DFT results

rhombohedral F2HLi in R-3m, rhombohedral, (10-10) face, t_film = 5.2 Å by DFT-PBEsol => ionization potential 8.30 eV
Bi2SSe2, isolated sheet by GAM (remark: doubtful) => ionization potential 6.34 eV
rhombohedral ordered Mg0.4Zn0.6S0.2Te0.8 in R3m, rhombohedral, (11-20) face, t_film = 4.3 Å by HSEsol => ionization potential 6.13 eV
monoclinic ordered Sr0.2Ca0.8S in C2/m, monoclinic, (100) face, t_film = 5.8 Å by DFT-r2SCAN => ionization potential 4.21 eV
orthorhombic F5KZr in Immm, orthorhombic, (001) face, t_film = 9.1 Å by DFT-r2SCAN => ionization potential 9.92 eV
Pb4CdS5 in I4/m, (001) surface, 5.9 Å film by HISS => ionization potential 5.30 eV
S3Sc2, Bi_S (3-fold site) in a sheet, 1 out of 21 by DFT-HSE06 (remark: doubtful) => ionization potential 5.78 eV
orthorhombic CoCrO4 in Cmcm, orthorhombic, (110) face, t_film = 8.9 Å by HSE12s (remark: doubtful: this k-mesh is coarse for a metal) => ionization potential 6.77 eV
orthorhombic ordered Cd0.5Zn0.5O in Pna21, orthorhombic, (100) face, t_film = 11.8 Å by DFT-HSE06 => ionization potential 6.27 eV
monoclinic O7Sr2Ta2 in C2/m, monoclinic, (110) face, t_film = 11.2 Å by vdW-DF3-opt1 => ionization potential 6.18 eV
Hf2PtNiSi2 in R3m, (11-20) surface, 4.2 Å film by DFT-PBEsol => ionization potential 4.00 eV
Cs3Rb2I5 in C2/m, (100) surface, 22.9 Å film by DFT-HSE06 => ionization potential 5.48 eV